Calculated properties

Ba3InAl2O8 (C2/m, #12) by r2SCAN shifted to the HSE06 gap → RI (long-wavelength limit) 1.91, ε_inf 3.67, real refractive index (589 nm) 2.07, Δn(λ → ∞) 0.266, birefringence value (Δn) at λ = 589 nm 0.573, direct-transition absorption onset at α = 1 × 10⁴ cm⁻¹ 2.44 eV
La5CoSb2 (Pbam, #55) by r2SCAN+rVV10 → real permittivity ε′ at 633 nm 4.8, dielectric loss factor ε″ at 633 nm wavelength 15
RaLaF5 (C2/c, #15) by DFT (r2SCAN) → electron effective mass for density of states calculations 31 m_0, effective density of states at the conduction band edge at room temperature 4.3e+21 cm^-3, energy difference between the first and second conduction bands 0.00 eV, effective mass of a hole (m*h) 6.5 m_0, mdh* 8.1 m_0, effective DOS Nv (T = 300 K) 5.8e+20 cm^-3
K6HgSe4 (P63mc, #186) by r2SCAN+rVV10 → single-crystal elastic constant C11 39.2 GPa, single-crystal elastic constant C12 19.2 GPa, single-crystal elastic constant C13 15.6 GPa, single-crystal elastic constant C33 22.4 GPa, single-crystal elastic constant C44 9.8 GPa
Rb2BiCu3F12 (R-3m, #166) by DFT (r2SCAN) → saturation magnetic polarisation Js 0.17 T, degree of spin polarisation at the Fermi energy -100 %
Mg2PaN3 (Immm, #71) by DFT (r2SCAN) → hole effective mass along the a axis 0.49 m_0, hole effective mass along [001] 0.59 m_0, effective hole mass parallel to b 3.1 m_0
La3Co2Cu4 (C2/m, #12) by DFT (r2SCAN) → worst-axis ρ0λ 41.0 ×10⁻¹⁶ Ω m²
NbFe4Au (F-43m, #216) by DFT (r2SCAN) → V/N 13.5 Å³/atom
Ca2PuBr6 (R-3, #148) by r2SCAN+rVV10 → electron effective mass m* 3.00 m_0
BaFe4Ti2O11 (C2/c, #15) by r2SCAN+U → effective hole mass parallel to b 1.5 m_0, hole effective mass along the a axis 3.2 m_0
NaAc2OsO6 (P21/c, #14) by DFT (r2SCAN) → nearest-neighbour Os–O distance 1.97 angstrom, nearest-neighbour Na–O distance 2.26 angstrom, nearest-neighbour Ac–O distance 2.50 angstrom
ScMgHfAg (P4mm, #99) by DFT (r2SCAN) → main component Vzz of the EFG tensor at Ag -3.49 ×10²¹ V/m², Ag quadrupolar asymmetry parameter ηQ 0.00